amorphous InGaZnO4 of low density (4.75 g/cm³), In atom (with a share of the trapped electrons; neighbours O at 2.13 and 2.19 Å; nearest metal Zn at 3.25 Å; 3.08 Å from the defect) at an O vacancy holding one H (charge -1; as H on metal; the missing O was bonded to 2 In and 1 Ga; nearest metals Ga at 1.9 Å, In at 2.0 Å, In at 3.1 Å, Zn at 3.1 Å and In at 3.8 Å) by LAK on r2SCAN geometries (remark: such values missed their lab check, which had only other elements; a learned potential made the glass; it may ionize in a larger cell; metals trap two of the electrons, and in HSE06 such forms are almost never as stable as charge +1) -> ¹¹⁵In NMR quadrupolar coupling parameter C_Q 437 MHz, ηQ 0.65